First-principles data

Gd-Pt-Cd compound Gd$_4$PtCd [F$\bar{4}$3m], 155Gd Mössbauer spectrum | r²SCAN | mean IS (vs. SmPd$_3$ source): 0.13 mm/s
C7H8O [P21] | r2SCAN+rVV10 | convex hull distance ΔE$_{hull}$: 156 meV atom⁻¹ | cohesive energy per atom: 4.88 eV per atom | mass per unit volume: 1.27 g/cc
alpha-titanium nitride bromide | r2SCAN+rVV10 | mean Bader charge on titanium atoms: 2.05 e | mean Bader charge on nitrogen atoms: -1.49 e | mean Bader charge on bromine atoms: -0.56 e
EuCm(PO$_4$)$_2$ [I$\bar{4}$m2] | r²SCAN | electron effective mass m$_n$* (density of states): 19 m_e | effective conduction band density of states (300 K): 2e+21 cm^-3 | energy offset of the next same-spin conduction band: 4.13 eV | separation between the spin-up and spin-down conduction band minima: 0.22 eV | hole effective mass m$_h$*: 15 m_e | hole DOS mass m$_{dh}$: 13 m_e
Li$_3$Sc$_2$TiS$_6$ (lithium scandium titanium sulfide) [C2/m] | HSE | calculated minimum direct band gap: 1.71 eV
Pt$_3$GaSi$_2$ (platinum gallium silicide) [P2$_1$/m] | r²SCAN | elastic constant C$_{44}$: 63.7 GPa | elastic constant C$_{55}$: 45.1 GPa | elastic constant C$_{66}$: 86.5 GPa | elastic constant C$_{15}$: 40.8 GPa | elastic constant C$_{25}$: -3.6 GPa | elastic constant C$_{35}$: -4.0 GPa
Zr-Pt-Al compound ZrPtAl$_2$ [Pnma] | r²SCAN | imaginary part of the interband dielectric function at 0.5 eV: 32 | imaginary part of the interband dielectric function at 0.75 eV: 29 | imaginary part of the interband dielectric function at 1 eV: 28 | imaginary part of the interband dielectric function at 1.25 eV: 30 | imaginary part of the interband dielectric function at 1.5 eV: 29 | imaginary part of the interband dielectric function at 2 eV: 27
CsCo$_2$Se$_2$ (cesium cobalt selenide) [I4/mmm] | r²SCAN | ratio of bulk to shear moduli (K/G): 1.49 | speed of longitudinal sound waves: 3.59 km s⁻¹ | transverse acoustic velocity: 2.14 km s⁻¹ | mean sound speed: 2.37 km s⁻¹ | Θ$_D$: 246 K | κ$_L$,min: 0.54 W m⁻¹ K⁻¹
LaIrPt [P-6m2] | r²SCAN | imaginary part of the interband dielectric function at 0.5 eV: 13 | imaginary part of the interband dielectric function at 0.75 eV: 14 | imaginary part of the interband dielectric function at 1 eV: 16 | imaginary part of the interband dielectric function at 1.25 eV: 25 | imaginary part of the interband dielectric function at 1.5 eV: 39 | imaginary part of the interband dielectric function at 2 eV: 34
Ti$_2$Sc$_2$O$_5$S$_2$ [I4/mmm] | HSE | calculated energy band gap: 1.60 eV
SrAgGaAl2 [Imm2] | r²SCAN | mean atomic volume: 21.5 Å³/atom
Y3ZnGa12 [P4/mmm] | r²SCAN | free-carrier plasma energy without interband screening: 5.44 eV | minimum Drude plasma frequency over polarization directions: 3.91 eV | first (lowest) plasmon energy: 14.10 eV | localized surface plasmon resonance quality factor −ε$_1$/ε$_2$ at 633 nm: 0.69 | solar energy absorption of an opaque layer: 23 % | luminous transmittance of a 10 nm thick film: 11 %
Sr$_4$Cu$_2$O$_7$ (strontium copper oxide) [P2$_1$/c] | r²SCAN | elastic constant C$_{44}$: 71.9 GPa | elastic constant C$_{55}$: 62.2 GPa | elastic constant C$_{66}$: 61.6 GPa | elastic constant C$_{15}$: 15.4 GPa | elastic constant C$_{25}$: -1.6 GPa | elastic constant C$_{35}$: 6.6 GPa
Hf-Cr-Fe compound HfCrFe [Imma] | r²SCAN | Fermi-level density of states g(E$_F$) in the presence of SOC: 0.66 per eV per atom | SOC-corrected cohesive energy: 4.74 eV per atom
Na$_2$LiPuBr$_6$ (sodium lithium plutonium bromide) [R3] | r2SCAN+rVV10 | CBM effective mass: 43.00 m_e
Ca$_2$AgSi (calcium silver silicide) [Fm$\bar{3}$m] | r²SCAN | mean Ca Bader volume: 14.3 Å3 | mean Ag Bader volume: 29.8 Å3 | mean Si Bader volume: 36.3 Å3
TlHg$_2$Cl$_4$ (thallium mercury chloride) [P1] | r2SCAN+rVV10 | mean Bader charge on thallium atoms: 0.76 e | mean Bader charge on mercury atoms: 0.72 e | mean Bader charge on chlorine atoms: -0.55 e
Ba-Ca-Ag-In compound BaCaAg$_4$In$_2$ [R$\bar{3}$m] | r²SCAN | hyperbolic spectral bandwidth Δ(ħω): 0.00 eV | avg. Im ε$_{inter}$ for λ from 800 to 2500 nm: 27
LiBa2LaTe4 [P2/m] | r2SCAN+rVV10 | conduction-band effective mass along b: 0.30 m_e | effective electron mass m*$_e$ (∥ [101]): 0.31 m_e | effective electron mass m*$_e$ (∥ [10$\bar{1}$]): 3.1 m_e
SnMnGe$_2$Br$_8$ [P$\bar{1}$] | r2SCAN+U+rVV10 shifted to the HSE06 gap | direct optical absorption onset E$_{onset}$ at 1 μm⁻¹: 3.04 eV | calculated energy difference ΔE (absorption onset minus band gap): 0.31 eV | direct optical absorption onset E$_{onset}$ at 10 μm⁻¹: 3.33 eV | α$_{direct}$ at λ = 589 nm: 0.00 per μm | maximum theoretical PV efficiency for a 0.5-micrometer-thick absorber (direct absorption only): 3.8 %
Y-Pd-Cu-Sn compound YPdCuSn$_2$ [I$\bar{4}$m2] | r²SCAN | mean Y Bader volume: 17.9 Å3 | mean Pd Bader volume: 21.9 Å3 | mean Cu Bader volume: 16.1 Å3 | mean Sn Bader volume: 25.0 Å3
In-Sn-Bi compound InSnBi$_2$ [Fm$\bar{3}$m] | r2SCAN+rVV10 | mean Bader charge on indium atoms: 0.21 e | mean Bader charge on tin atoms: 0.11 e | mean Bader charge on bismuth atoms: -0.16 e
Mo2O3(PO4)2 [P21/m] | r2SCAN shifted to the HSE06 gap | static refractive index n(0): 1.95 | optical dielectric constant: 3.82 | refractive index n (λ = 589 nm): 2.03 | birefringence Δn at long wavelengths: 0.109 | optical anisotropy Δn (589 nm): 0.099 | constringence: 15
C$_6$H$_{16}$Cl$_2$P$_2$Sn [P$\bar{1}$] | r2SCAN+rVV10 | elastic constant C$_{44}$: 8.0 GPa | elastic constant C$_{55}$: 9.5 GPa | elastic constant C$_{66}$: 5.4 GPa | elastic constant C$_{14}$: 0.9 GPa | elastic constant C$_{15}$: 0.7 GPa | elastic constant C$_{16}$: -0.6 GPa